DFT (r2SCAN) gives Ge2 O6 V1 (001) in #15 (film thickness 10.4 Å) an electronic DOS in a window of about ±0.2 eV centered on the Fermi energy of 0.200 states/eV per atom, a spin polarization ratio near the Fermi energy of 100 % and a largest atomic spin magnetic moment of 1.269 μB.
hybrid DFT (HSE06) predicts that Pb_Si in 2H-silicon carbide (Pb doping level: 4.17%) has a calculated largest Eg near the Fermi energy of 3.187 eV and a calculated HOMO-LUMO gap of 3.187 eV. In experiments on undoped SiC (2H, P63mc), the band gap is 3.33 eV (indirect, exciton gap).
hybrid DFT (HSE06) predicts that Al_Ge (next to 2 Ge, 3 Si and 5 W) in ordered W0.8Mo0.2GeSi in #1 (1 of 10 replaced) has an electronic DOS in a window of about ±0.4 eV centered on the Fermi energy of 0.162 states/eV per atom.
r2SCAN+rVV10 gives Si_C (site 2 of 2) in C4 N1 Sc8 in #166 (Si doping level: 6.25%) (remark: doubtful: the average over energy may be far from the value at the Fermi level itself, and can even change the other way) an electronic DOS in a window of about ±0.4 eV centered on the Fermi energy of 0.524 states/eV per atom.
DD-RSH-CAM gives Cl1 H1 S1 Zr1 in #160 a calculated largest Eg near the Fermi energy of 3.289 eV and a calculated HOMO-LUMO gap of 3.289 eV.
DFT (r2SCAN) predicts that intermetallic Ir2RhPt12 in #87 has a formation energy of 0.03 eV atom⁻¹.
HSEsol predicts that a (11-20)-oriented surface of scandium zirconium nitride Sc2ZrN2 in #166 (film thickness 9.6 Å) (remark: doubtful: it includes the strain energy of another functional's geometry) has a surface energy σ of 2.28 J m-2.
hybrid DFT (HSE06) predicts that a (001)-oriented surface of zirconium zinc nitride Zr2ZnN in #63 (film thickness 8.8 Å) has a calculated bandgap of 0.00 eV.
vdW-DF-C09 predicts that intermetallic Ti2Pt2In (100) in #127 (film thickness 3.7 Å) (remark: doubtful: it includes the strain energy of another functional's geometry) has a surface energy σ of 2.18 J m-2.
hybrid DFT (HSE06) predicts that the rubidium magnesium rhodium chloride RbMgRhCl6 in #149 (remark: doubtful) has an electron effective mass of 5.43 m_e.
hybrid DFT (HSE06) gives the (010) surface of GaAl3N2P2 in Cm (6.9 Å film) a CBM depth below vacuum of 3.32 eV.
DFT (r2SCAN) predicts that intermetallic Ca2PdAu (110) in #225 (film thickness 12.5 Å) has a mean distance to the closest neighbouring atom of 2.978 angstrom, a film thickness measured between the outermost atomic centers of 10.23 angstrom and a shortest interatomic distance of 2.873 angstrom.
r2SCAN+D3(BJ) predicts that Br1 Cl1 H4 Hg2 N2 in #25 has a Voigt–Reuss–Hill shear modulus of 9.52 GPa, a Hill-averaged Young's modulus of 26.16 GPa, a formation energy referenced to the Pmma phases of H2HgNCl and H2HgNBr of 3.267 meV/atom, a Poisson's ratio from the Hill-averaged bulk and shear moduli of 0.374, an isotropic aggregate VP of 2.858 km s⁻¹ and a vt (polycrystal) of 1.284 km s⁻¹.
DFT (r2SCAN) predicts that Al substituting for Be in Li2BeSiTe4 in I-4 (1 in 4) has a cell parameter a of 6.332 angstrom, a c of 11.21 angstrom, a mean distance between the dopant and its 4 nearest neighbours of 2.622 angstrom and a relative change in volume per atom of 1.947 %.
DFT (r2SCAN) gives the (10-10) surface of Zr2V3Pt in P63/mmc (13.2 Å film) a WF of 3.63 eV.
DFT-PBEsol gives a (001)-oriented surface of cobalt silicide Co3Si in #63 (film thickness 10.9 Å) a net spin moment of 0.74 μ_B/atom.